{"formula": "TaWS3Te", "sg": "P3m1", "case": "neutral W vacancy, 24-atom cell", "xc": "PBE+D3(BJ)", "density of states within about 0.4 eV of the Fermi level [states/eV per atom]": 0.542}
{"formula": "Fe1 Ga2 N2 Ni5", "sg": "I4/mmm", "case": "substitutional In on the Ni site (site 1 of 2), In doping level: 10%", "xc": "PBE", "density of states within about 0.4 eV of the Fermi level [states/eV per atom]": 0.551, "spin polarisation near the Fermi level [%]": -11.76, "net spin moment of the cell [μB]": 4.524, "largest spin moment on one atom [μB]": 2.147}